DFT results

MS-B86bl run on Sc2SiSe (R-3m), (11-20) face, 11.3-Å-thick slab finished: average DOS within approximately ±0.2 eV of the Fermi level = 0.309 states/eV per atom
PBEsol run on Rb2LiRhH6 (P-3m1) finished: incompressibility = 17 GPa
optB88-vdW run on SrScPO (Pmc21) finished: theoretical maximum bandgap in the neighbourhood of the Fermi energy = 1.433 eV, theoretical HOMO-LUMO gap = 1.433 eV
PBEsol run on KLiCrO4 (I-4), (100) surface, 13.8 Å film finished: IP = 6.7 eV
r2SCAN run on RuTlTeO6 (P312), (11-20) face, 5.3-Å-thick slab finished: theoretical band gap Eg = 0.0 eV
PBEsol run on Cs5F4Cl (C2/m) finished: theoretical maximum bandgap in the neighbourhood of the Fermi energy = 5.151 eV, theoretical HOMO-LUMO gap = 5.151 eV
r2SCAN+rVV10 run on Sc7NiBr12 (R-3), neutral Sc vacancy (next to 6 Br), 40-atom cell finished: cell spin magnetic moment = 1 μ_B, largest local magnetic moment (spin contribution) = 0.047 μ_B
r2SCAN+D3(BJ) run on HfZr4PtS12 (C2/m) finished: theoretical band gap Eg = 1.2 eV
r2SCAN run on HfPd5Zn (P4/mmm), neutral Hf vacancy, 28-atom cell finished: average outward relaxation of the first-neighbor shell around the defect = -0.046 angstrom, maximum atomic displacement in the host lattice = 0.097 angstrom
HSE06+D3(BJ) run on GaAlSe3 (C2/m), 2D slab, 2 ML finished: conduction band minimum below the vacuum level = 4.2 eV
HSE06 run on ScAlN2 (P2/m) finished: theoretical maximum bandgap in the neighbourhood of the Fermi energy = 1.916 eV, theoretical HOMO-LUMO gap = 1.916 eV
PBEsol run on ScPdZn4 (F-43m), Pd_Sc⁰ defect, 24-atom cell, chemical potentials of the pure elements finished: E_f = 0.0 eV
r2SCAN+rVV10 run on LaCoSb2 (P4/nmm), (100) face, 10.9-Å-thick slab finished: net magnetic moment μ = 0.4 Bohr magnetons per atom
optB88-vdW run on AuInBi (P3m1), Zn_In defect (site 1 of 3), substituted fraction x = 1/12 (remark: doubtful: it includes the strain energy of another functional's geometry) finished: ΔE_sub = 0.3 eV
MVS run on InAl3N4 (R3m), (11-20) face, 6.4-Å-thick slab finished: conduction band minimum below the vacuum level = 3.4 eV
HSE12s run on CaYS2 (P4/mmm) finished: average DOS within approximately ±0.2 eV of the Fermi level = 0.232 states/eV per atom, average band velocity magnitude at EF = 9.851 10⁵ m/s
HSE06 run on BaCeN2 (P63/mmc), (11-20) face, 9.1-Å-thick slab finished: surface formation energy = 0.8 J/m2
N12 run on Fe3Co3Ni2 (Fmmm) finished: mean atomic volume = 11 Å³ per atom
PBEsol run on Hf5NbC3 (P31m) finished: E_form = -0.6 eV atom⁻¹
PBEsol run on CsV5Se8 (C2/m), Sb_Se defect (site 4 of 4), substituted fraction x = 1/24 (remark: doubtful) finished: cell length a = 18.14 angstrom, lattice parameter b = 3.424 angstrom, c = 9.247 angstrom, mean distance between the dopant and its 3 nearest neighbours = 2.666 angstrom, atomic volume change ΔΩ/Ω0 = 0.725 %
HSE06 run on BaRhIrSn2 (P4/nmm) finished: average DOS within approximately ±0.2 eV of the Fermi level = 0.542 states/eV per atom
r2SCAN+D3(BJ) run on Bi2SSeCl2 (Cm) finished: mean atomic volume = 29 Å³ per atom
HSE06 run on Nb3Mo5CN7 (Pm), Nb_Mo⁰ defect (site 1 of 5), 32-atom cell, chemical potentials of the pure elements (remark: doubtful: it includes the strain energy of another functional's geometry) finished: E_f = -1.7 eV
PBEsol+D3(BJ) run on CdZn5S3Se3 (Cm), B substituting for Zn (site 3 of 5), 1 in 15 (remark: doubtful: it includes the strain energy of another functional's geometry) finished: ΔE_sub = 2.7 eV